Computed values

crystal; case; functional; remark; O-Hf bond length (min) [angstrom]; O-Hf bond length (max) [angstrom]; O–Si(ads) bond length [angstrom]
HfO2(001) (monoclinic, clean surface); "surface O atom (bonded to 2 Hf, and to Si of the adsorbate; level with the adsorbate-free surface's top heavy atom) beside intact adsorbed SiH4, adsorbate coverage of 0.95 per nm²"; r²SCAN+rVV10; "the surface is metastable, as it has a lower form; at best metastable, as a reacted form is lower; a bond of the surface opens"; 2.12; 2.21; 1.68